With LAK on r2SCAN geometries, we obtain for a Ga atom (bonded to 5 O; 2.59 Å from the defect) at interstitial H (charge -1; as a hydroxyl; nearest metals Zn at 2.5 Å, Ga at 2.6 Å, In at 2.7 Å, Zn at 2.8 Å and Ga at 3.0 Å) in a-InGaZnO₄ (low density, 5.53 g/cc) (remark: such values missed their lab check; a learned potential made the glass; the structure isn't a minimum in HSE06; metals trap two of the electrons, and in HSE06 such forms are almost never as stable as charge +1; includes a lasting rearrangement of the glass) a ⁷¹Ga quadrupolar coupling constant C_Q of -18.6 MHz.